Simulation summary

1. the reactant complex of the gas-phase ligand exchange TaCl5 + SiH(CH3)3 → TaHCl4 + SiCl(CH3)3, singlet: ωB97X-D3(BJ) Ta–Cl separation for the bond that undergoes scission in the reaction 2.33 angstrom, bond order (Mayer) of the Ta–Cl bond broken on going from reactants to products 1.10, Si–H separation for the bond that undergoes scission in the reaction 1.52 angstrom, bond order (Mayer) of the Si–H bond broken on going from reactants to products 0.58, d(Ta–H) for the bond formed by the reaction 1.98 angstrom, Mayer bond index of the Ta-H bond that the reaction creates 0.30